Calculated properties

[PET-OMAD-S (machine-learned potential)] Ti3Sn (space group No. 139): mean atomic volume = 17.4 Å³ per atom
[vdW-DF-C09] TaMoS4 (space group No. 160), neutral H_{i}, 24-atom cell, from the pure elements (remark: doubtful: it includes the strain energy of another functional's geometry): E_f = -0.67 eV